amorphous multicomponent oxide with In, Ga and Zn cations in a mole ratio of 1:2:1, O atom (neighbours Ga at 1.90 Å (which has 4 O), Zn at 1.90 Å (4 O), In at 2.10 Å (6 O), In at 2.47 Å (6 O)), pristine structure from quench run 3 by HSE06 ΔSCF on r2SCAN geometries (remark: not checked against measurements; a learned potential made the glass) => XPS chemical shift ΔEb of the O 1s level relative to its mean in the defect-free film -0.14 eV
an α-In2Se3-type monolayer of Ga2Se3, uniform polarization reversal at fixed lattice, starting with the fourfold metal below and sixfold above, s is the path length over all atoms by r2SCAN+rVV10 (remark: not checked against measurements) => electric potential of the vacuum above relative to the vacuum below at s = 2.31 Å -0.13 V, electric potential of the vacuum above relative to the vacuum below at s = 2.58 Å 0.00 V
H₃PO₄-assisted hydrolysis of the Si–O bond in the SiO₂ cluster model SiF₃-OSi(OH)₂F in aqueous solution, 3 additional explicit waters, etchant concentration 1 mol/L, associative mechanism, alternative to the lowest-energy path located by ωB97M-V/C-PCM//B3LYP-D4 (remark: this method missed its lab check; rough, as a constrained structure stands in for a saddle) => overall free-energy barrier ΔG‡ (25 °C, largest climb from the reactants or any earlier minimum) 51.6 kJ mol⁻¹
thermal ALD of TiSi2 on Si-terminated C49-TiSi2(021) (axes a < c < b) from Ti(N(CH3)2)4, then Si3H8, doses: 10 Pa for 2 s then 100 Pa for 10 s, with 5 s purges by a mean-field microkinetic model on RPBE//rev-vdW-DF2 (worse than guessing on published processes) (remark: this model missed its lab check; the model has no sink for the precursor's carbon, so any that stays limits growth; no growth of TiSi2; that may be false, as this functional puts deposition too far uphill) => net Si growth per cycle at 100 °C 0.00 atoms/nm², net Ti growth per cycle at 100 °C 0.00 atoms/nm², net Si growth per cycle at 200 °C 0.00 atoms/nm², net Ti growth per cycle at 200 °C 0.00 atoms/nm², net Si growth per cycle at 300 °C 0.00 atoms/nm², net Ti growth per cycle at 300 °C 0.00 atoms/nm²